DFT results

InP with 15% AlP, doped with 10^18.3 cm⁻³ Mg, grown at 720 °C with anion share 0.75 and 10^−1 bar of hydrogen, annealed at 550 °C was studied in HSE (33% exact exchange) defect and phase energies in mass action, where its μ − μ_sat equals 0.108 eV.